Simulation summary

formula  space group  case  method  remark  result
InGaZnO4  P2/m  Si–vacancy complex (Si_Ga–V_Ga), Ga and Zn ordered in rows, charge -1, spin 1/2, about C1 symmetry, nucleus: O with 1 Ga at 1.89 Å and 1 Zn at 2.00 Å, with the most spin  r2SCAN on HSE06 geometries  this charge is never the stable one; in a test radical the isotropic part was over 25% off the all-electron value  isotropic ¹⁷O hyperfine coupling a -82.2 MHz; axial ¹⁷O hyperfine coupling b (A∥ = a + 2b) -101 MHz
gaseous Ru(EtCp)(SiH3)  -  -  ωB97X-D3(BJ)  -  dipole moment 1.65 D